Computed values

Within revTPSS, a sheet of Ga2TeSe (space group P63mc) (4 layers) is found to have an orientationally averaged effective hole mass (harmonic average) of 2.319 m0. ordered Sn0.25Si0.5Ge0.25O2 (space group P-1) was studied in mBJ, where its orientationally averaged effective hole mass (harmonic average) equals 1.628 m0.